Computed values

Formula; Space group; System; Theory; Remark; Result
orthorhombic BiMnS2Cl; Pnma, orthorhombic; (010) facet, 5.7 Å thick layer; HSE06 hybrid DFT; not the ground state; "nearest-neighbor distance averaged over all atoms 2.472 Å; separation of the film's two opposite outermost atomic planes 3.983 Å; shortest interatomic distance d_min 2.393 Å"
BeAs2; P21/c; (100) surface, 8.4 Å film; MS2; doubtful: it includes the strain energy of another functional's geometry; surface energy per unit area 0.59 J/m²
delafossite CoPtO2; -; substitutional Mo on the Co site, substituted fraction x = 1/7; DFT (PBEsol); -; ΔE_sub 0.43 eV
trigonal Cu5NiRu2; P3m1, trigonal; -; DFT (PBEsol); -; compression modulus 208 GPa
monoclinic Al5CuCo4; C2/m, monoclinic; -; DFT (PBEsol); -; DOS within ~0.4 eV of EF 0.542 states/eV per atom
tetragonal InZn3Pt4Sr2; P-4m2, tetragonal; substitutional Tl on the In site, substituted fraction x = 1/4; HSE06 hybrid DFT; -; ΔE_sub 0.81 eV
triclinic InY3Bi4O12; P1, triclinic; -; HSE06 hybrid DFT; -; median optical transition energy 7.739 eV
tetragonal In3Pd4Hf; I4/mmm, tetragonal; neutral Pd vacancy, 32 atoms per supercell, pure elements as reference; OFR2; doubtful: it includes the strain energy of another functional's geometry; E_form 1.30 eV
triclinic GaIn6As7; P1, triclinic; substitutional Ge on the As site (site 3 of 4), substituted fraction x = 1/14; HSE06 hybrid DFT; -; "theoretical largest spacing between adjacent energy levels near the Fermi level 0.265 eV; theoretical electronic gap between occupied and empty levels 0.000 eV"
layered perovskite RuSr2O4; I4/mmm, tetragonal; substitutional Cl on the O site (next to 1 Ru), substituted fraction x = 1/20; r2SCAN meta-GGA; -; "length of lattice vector a 3.887 Å; c 12.96 Å; average distance from the impurity site to its closest neighbour 2.434 Å; ΔV/V (per-atom volumes) 3.161 %"
hexagonal PdCa6Sb2; P-62m, hexagonal; -; DFT (PBEsol); -; DOS within ~0.4 eV of EF 0.602 states/eV per atom
monoclinic Cr2Y2CSi2; C2/m, monoclinic; neutral Si vacancy, periodic cell with 28 atoms; r2SCAN meta-GGA; -; "avg. 1NN radial relaxation around the defect (+ outward, − inward) 0.019 Å; maximum host-atom displacement 0.109 Å"
Sr5Ga2Al3Sn; P-6m2; neutral Al vacancy, 33-atom cell, from the pure elements; HSE06 hybrid DFT; doubtful: it includes the strain energy of another functional's geometry; E_form 1.56 eV
triclinic BiK3O4; P-1, triclinic; (110) facet, 7.6 Å thick layer; r2SCAN meta-GGA; doubtful: it includes the strain energy of another functional's geometry; surface energy per unit area 0.45 J/m²
monoclinic TiSi7C8; Cm, monoclinic; neutral C vacancy (site 4 of 8), periodic cell with 32 atoms; DD-RSH-CAM; -; "theoretical largest spacing between adjacent energy levels near the Fermi level 1.249 eV; theoretical electronic gap between occupied and empty levels 0.140 eV"
tetragonal CoRu4Hf5; P4/mmm, tetragonal; (101) facet, 12.5 Å thick layer; HSE06 hybrid DFT; -; theoretical energy gap 0.00 eV
GaAlP2; Cm; -; DFT-LDA; -; volume per atom 20.1 Å³ per atom
monoclinic CdPb4Te5; C2/m, monoclinic; substitutional Bi on the Pb site (site 2 of 2), substituted fraction x = 1/12; DFT (PBEsol); -; ΔE_sub 0.72 eV
SrAu3Si2; P-1; -; r2SCAN meta-GGA; -; "length of lattice vector a 4.315 Å; b-axis lattice constant 7.621 Å; c 8.309 Å"
tetragonal ordered SrS0.2Se0.8; I4/mmm, tetragonal; -; PET-OMat-S (machine-learned potential); -; lowest Γ-point phonon frequency excluding acoustic modes (imaginary reported as negative) 43.21 cm^-1
InAl7N8; Pm; neutral N vacancy (site 3 of 8), 32-atom cell, from the pure elements; HSE06 hybrid DFT; doubtful: it includes the strain energy of another functional's geometry; E_form 4.42 eV
hexagonal Nb3S4; P6_3/m, hexagonal; substitutional Sn on the Nb site, substituted fraction x = 1/12; HSE06 hybrid DFT; -; DOS within ~0.4 eV of EF 0.262 states/eV per atom
tetragonal Pt7Hf; I4/mmm, tetragonal; -; DFT (PBEsol); -; compression modulus 267 GPa
rhombohedral ordered Hg0.2Zn0.8S0.2Te0.8; R3m, rhombohedral; (11-20) facet, 4.3 Å thick layer; DFT (PBEsol); -; valence band maximum below the vacuum level 5.45 eV
monoclinic YP5; P2_1/m, monoclinic; substitutional Sr on the Y site, substituted fraction x = 1/6; WC; -; theoretical electronic gap between occupied and empty levels 0.000 eV
orthorhombic Zn6Ni5Ir; Cmmm, orthorhombic; -; r2SCAN meta-GGA; -; "length of lattice vector a 4.073 Å; b-axis lattice constant 12.21 Å; c 5.760 Å; crystallographic density Dx 10.18 g/cm³; nearest-neighbor distance averaged over all atoms 2.454 Å; shortest interatomic distance d_min 2.431 Å"
Ba8AuN2; C2/m; Sr substituting for Ba (6-fold site), 4.17% Sr; r²SCAN+SOC; -; DOS within ~0.4 eV of EF 0.828 states/eV per atom
monoclinic Y2La4C3Se3; C2/m, monoclinic; -; HSE06 hybrid DFT; doubtful: the cell and its end members may not have kept one structure; Y2CSe–La2CSe mixing energy (R-3m endmembers as reference) 28.43 meV per atom
monoclinic ordered W0.6Mo0.4SSe; Cm, monoclinic; 2D sheet, N = 2 layers; rVV10; -; mh* (harmonic average over directions) 1.111 m₀
trigonal Sn2SrSe3; P-3m1, trigonal; neutral Sr self-interstitial, periodic cell with 24 atoms; r2SCAN meta-GGA; -; maximum host-atom displacement 3.281 Å
stannite ZnCu2GeS4; -; substitutional Co on the Cu site, substituted fraction x = 1/10; DFT (PBEsol); -; "M_tot per cell 2.074 μ_B; max. atomic spin moment ms 1.547 μ_B"
tetragonal AuPtSc; I4mm, tetragonal; -; HSE06 hybrid DFT; -; compression modulus 141 GPa